Computed values

Task: estimate the r2SCAN meta-GGA result for Zn3La7N2 (space group Cmmm, No. 65).
Answer: formation enthalpy -0.65 eV per atom

Task: estimate the r2SCAN meta-GGA result for ordered Mg0.625Zn0.375 (space group I4/mcm, No. 140).
Answer: mean Mg Bader volume 8.4 Å³ and mean Zn Bader volume 37.5 Å³

Task: estimate the r2SCAN+rVV10 result for CaLiRb2I5 (space group Cmc2_1, No. 36).
Answer: average partial charge on rubidium by Bader partitioning 0.83 e, average partial charge on lithium by Bader partitioning 0.89 e, average partial charge on calcium by Bader partitioning 1.53 e and average partial charge on iodine by Bader partitioning -0.82 e

Task: estimate the r2SCAN+rVV10 result for EuSrPBr (space group R3m, No. 160).
Answer: calculated band gap 0.00 eV

Q: What does r2SCAN meta-GGA give for Sn2Pd2Ba3 (space group Pbcm, No. 57)?
A: The occupation n_5p per Sn atom is 3.7 and the occupied Sn 5p band centre relative to E_F is -1.56 eV.

Q: What does r2SCAN meta-GGA give for Zn3Cu2NiSc3 (space group P-62m, No. 189)?
A: The interband contribution to ε_2 at 3 eV is 9.6 and the interband contribution to ε_2 at 5 eV is 7.6.

Q: What does r2SCAN meta-GGA give for CrTaHf (space group Imma, No. 74)?
A: The average spin moment m_s per Cr site including the moments it induces is 1.23 μB.

Task: estimate the r2SCAN meta-GGA result for PbBaK2F8 (space group P2/m, No. 10).
Answer: formation enthalpy -2.97 eV per atom